First-principles data

formula	space group	case	theory	RMS displacement of Rb along one axis at 298 K (r2SCAN+rVV10) [Å]
RbAgSe4	P212121	-	r²SCAN+rVV10, harmonic	0.170
RbKPtP2	Cmcm	element: Rb	r²SCAN+rVV10, harmonic	0.163